Simulation summary

When BiMgZnO4 in Imma is calculated with r2SCAN meta-GGA, the magnetic moment is 0.00 μB per atom. We ran r2SCAN meta-GGA on orthorhombic VFe₂B₄ in No. 71 and found that its magnetic moment is 0.00 μB per atom. We ran r2SCAN meta-GGA on orthorhombic Y₃TaB₇ in No. 63 and found that its mean Y Bader volume is 14.0 Å3, its mean Ta Bader volume is 12.8 Å3 and its mean B Bader volume is 11.5 Å3. When cubic Ir₂CoGa in No. 225 is calculated with r2SCAN meta-GGA, the unscreened intraband plasma energy is 4.94 eV, the lowest bulk plasmon energy is 20.43 eV, the opaque-surface solar absorptance α_sol is 46 %, the visible light transmittance of a 10 nm film is 16 % and the average interband ε₂ between 800 and 2500 nm is 16.